At the r²SCAN level, rhombohedral RbScS2 (space group R-3m) (temp. 600 K) shows a lattice thermal conductivity along the a axis within a single 100 nm grain of 2.1 W/m-K, an intragranular κ_lat along the b axis (grain size 100 nm) of 2.1 W/m-K and a κ_L along c in a single 100 nm grain of 1.1 W/m-K.

According to r2SCAN+U, NaCrF4 (space group P21/c) (at 300 K) has a lattice thermal conductivity along the a axis within a single 100 nm grain of 1.2 W/m-K, an intragranular κ_lat along the b axis (grain size 100 nm) of 1.8 W/m-K and a κ_L along c in a single 100 nm grain of 2.5 W/m-K.

According to r2SCAN+rVV10, monoclinic BaSnS2 (space group P21/c) (temp. 300 K) has a lattice thermal conductivity along the a axis within a single 100 nm grain of 1.3 W/m-K, an intragranular κ_lat along the b axis (grain size 100 nm) of 0.65 W/m-K and a κ_L along c in a single 100 nm grain of 1.2 W/m-K.

At the r²SCAN level, rhombohedral ZnPtF6 (space group R-3) (temp. 300 K) shows a lattice thermal conductivity along the a axis within a single 100 nm grain of 4.6 W/m-K, an intragranular κ_lat along the b axis (grain size 100 nm) of 4.6 W/m-K and a κ_L along c in a single 100 nm grain of 6.3 W/m-K.